DFT results

trigonal VSnS4 (P3m1, no. 156) by r2SCAN meta-GGA => magnetic moment per atom 0.17 μB/atom
tetragonal Rb5Mn3O6 (I-42d, no. 122) by r2SCAN meta-GGA => magnetic moment per atom 1.00 μB/atom
MnFePt2 (Pmmm) by r2SCAN meta-GGA => magnetic moment per atom 0.00 μB/atom
Cu6FeGeS8 (F-43m), at 20 GPa by DFT (PBEsol) => magnetic moment per atom 0.03 μB/atom
hexagonal NbMnSi (P-62m, no. 189) by LAK => magnetic moment per atom 0.94 μB/atom
rhombohedral Sr3CrAlO6 (R-3c, no. 167) by PBE+U => magnetic moment per atom 0.00 μB/atom
tetragonal HfVS4 (I-4m2, no. 119), pressurized to 5 GPa by BLYP => magnetic moment per atom 0.12 μB/atom
orthorhombic PbRuO3Se (Amm2, no. 38) by DFT (PBEsol) => magnetic moment per atom 0.18 μB/atom
monoclinic Mn9Zn3O16 (C2, no. 5) by r2SCAN meta-GGA => magnetic moment per atom 0.18 μB/atom
hexagonal FeSi (iron monosilicide) (P6/mmm, no. 191) by DFT (PBE) => magnetic moment per atom 0.59 μB/atom [experiment: FeSi (phase not stated): saturation moment per atom = 0.1 μB (5 K, disordered alloy, per Fe atom, magnetisation measurements)]
tetragonal BaLu2MnF10 (I4/mmm, no. 139) by PBE+U => magnetic moment per atom 0.36 μB/atom
orthorhombic CuSeO4 (copper selenate) (Cmcm, no. 63) by r2SCAN meta-GGA => magnetic moment per atom 0.17 μB/atom
fcc iron by revPBE (remark: not the ground state) => magnetic moment per atom 1.06 μB/atom [experiment: Fe (fcc, Fm-3m): saturation moment per atom = 2.5 μB (film, metastable fcc, epitaxial, high-spin, lattice constant 3.65 A)]
WC-type vanadium carbide, -2% equibiaxial strain in (0001) by DFT (PBE) => magnetic moment per atom 0.26 μB/atom
L12 Ni3Pt (Pm-3m, no. 221) by DFT-LDA => magnetic moment per atom 0.60 μB/atom [experiment: saturation moment per atom = 0.38 μB (Cu3Au type (L1_2), ordered, annealed, ordered; extrapolated to 0 K)]
MnP (P63/mmc) by AM05 (remark: doubtful: it relaxed to a cell whose proportions differ from the given one's by over 8%) => magnetic moment per atom 0.51 μB/atom [experiment: MnP (B31, Pnma): saturation moment per atom = 0.6 μB (2S per Mn from saturation magnetization)]
rhombohedral HfVO4 (R-3m, no. 166) by DFT-LDA => magnetic moment per atom 0.17 μB/atom
monoclinic Mn2PbSn2O8 (C2, no. 5) by r2SCAN meta-GGA => magnetic moment per atom 0.31 μB/atom
tetragonal Fe7Co4Pd3 (P4/mmm, no. 123) by DFT (PBE) => magnetic moment per atom 2.01 μB/atom
orthorhombic Fe3NiB4 (Imm2, no. 44), uniaxial strain ∥ [001]: -2% by DFT (PBEsol) => magnetic moment per atom 0.42 μB/atom
TiTaO4 (Cmmm) by LDA+U => magnetic moment per atom 0.10 μB/atom
orthorhombic V3FeO4F4 (Ama2, no. 40) by r2SCAN meta-GGA => magnetic moment per atom 0.25 μB/atom
CdI2-type cobalt bromide by rVV10 => magnetic moment per atom 1.00 μB/atom
rhombohedral TiBiFe2O6 (R3, no. 146), uniaxial strain ∥ [0001]: -1.5% by DFT (PBE) (remark: not the ground state) => magnetic moment per atom 0.90 μB/atom